DFT results

Calculations on an Au dopant on a Si site in 3C-SiC (3C polytype, charge -1, spin 1, about C3v symmetry, nucleus: Si with 4 C at 1.83 to 1.89 Å, 3.16 Å from the atom with the most spin, mean of 3 alike) with PBEsol on HSE06 geometries (remark: the ground state is unsure; the isotropic part lacks core polarization) yield an isotropic ²⁹Si hyperfine coupling a of 5.37 MHz and an axial ²⁹Si hyperfine coupling b (A∥ = a + 2b) of 0.09 MHz.